Computed values

formula  space group  system  theory  remark  result
Ba2Pd3Ga4Sn  C222  -  HISS  -  N(E) within ~0.4 eV of E_F 0.434 states/eV per atom
Ti2ZnN MAX phase  -  Bi on the Zn site, site fraction 1/8  DFT (PBEsol)  -  N(E) within ~0.4 eV of E_F 0.480 states/eV per atom
ordered InP0.5Sb0.5  P1  S on the Sb site (site 2 of 2), site fraction 1/9  rMS-RPBEl  -  calculated electronic gap between occupied and empty levels 0.000 eV
CrCo2Zn2  I4/mmm  neutral H in an interstitial position, 25-atom host supercell, chemical potentials taken from the elemental phases  r²SCAN+rVV10  -  formation energy 0.18 eV
Au3Ag2In2  C2/m  (100) surface, 9.2 Å film  PET-MAD-S 1.6 (machine-learned potential)  doubtful: the cells may differ in a second way, such as a distortion that only some of them made, so their differences needn't come from the stated change  surface energy σ 0.81 J/m²
kotulskite (PdTe)  P63/mmc  Nb on the Pd site, site fraction 1/16  optPBE-vdW  doubtful: it includes the strain energy of another functional's geometry  substitution energy 0.54 eV
C2NH8Br  P21/m  Te substituting for Br, 1 in 4  r²SCAN+rVV10  -  calculated largest spacing between adjacent energy levels near the Fermi level 3.501 eV; calculated electronic gap between occupied and empty levels 0.638 eV
Ru2RhPt  P4mm  (110) surface, 5.7 Å film  BEEF-vdW  -  WF 5.24 eV
AgCu4  I4/mmm  (110) surface plane, 5.6 Å thick film  r2SCAN meta-GGA  -  surface energy σ 1.45 J/m²
Y2Zn3Ge  Fmmm  neutral vacancy on the Y sublattice (next to 4 Ge and 8 Zn), 36-atom host supercell, chemical potentials taken from the elemental phases  PET-OMat-S (machine-learned potential)  -  formation energy 2.71 eV
Ir2Pd3  R-3m  Au on the Pd site (next to 3 Ir and 9 Pd), site fraction 1/21  r2SCAN meta-GGA  -  N(E) within ~0.4 eV of E_F 1.176 states/eV per atom
ordered Al0.375Ga0.625P0.25Sb0.75  Pm  -  PET-OMat-S (machine-learned potential)  -  enthalpy of formation -0.17 eV per atom
CaIn2Ir4Sn4  -  (001)-cut slab, ≈14-Å-thick layer with the outermost Sn substituted by Ge, indices in the ordered crystal's lattice basis  HSE06 hybrid DFT  -  N(E) within ~0.2 eV of E_F 0.363 states/eV per atom
Ag2SnSTe2  Cmc21  -  r2SCAN meta-GGA  -  50th-percentile optical transition energy 3.081 eV
ScV2B6  P6/mmm  -  DFT-LDA  -  calculated VBM–CBM gap 0.00 eV
ScAu5  C2/m  -  HSE06 hybrid DFT  doubtful: it includes the strain energy of another functional's geometry  enthalpy of formation -0.40 eV per atom
V5S8  C2/m  Nb on the vanadium site (site 3 of 3), site fraction 1/10  optB88-vdW  -  N(E) within ~0.4 eV of E_F 0.636 states/eV per atom; spin polarization near E_F 19.01 %; net spin magnetization integrated over the cell 2.72 μB; largest local magnetic moment (spin contribution) 1.505 μB
ordered YTa0.5Nb0.5O4  C2  -  GW (G₀W₀@HSE06)  -  calculated VBM–CBM gap 6.03 eV
Pd3Cd  Pm-3m  -  DFT-LDA  -  calculated VBM–CBM gap 0.00 eV
ZrCu2Sn  P63/mmc  neutral Cu-on-Sn antisite, 32-atom cell, from the pure elements  r²SCAN+SOC  doubtful: it includes the strain energy of another functional's geometry  formation energy 0.44 eV
Ba2Ag  P-3m1  (10-10) surface plane, 16.4 Å thick film  DFT (PBEsol)  -  surface energy σ 0.43 J/m²
Sc2GeSe  P4/mmm  -  DFT (PBEsol)  -  Debye temperature Θ_D from the average sound velocity 372.9 K
La6Rh2CoPt  R3  Pd substituting for Rh (next to 1 Co and 6 La), 1 in 8  HSE06 hybrid DFT  -  N(E) within ~0.4 eV of E_F 0.580 states/eV per atom
TaW3Mo4  Immm  (010) surface, 8.9 Å film  r2SCAN meta-GGA  -  surface energy σ 3.19 J/m²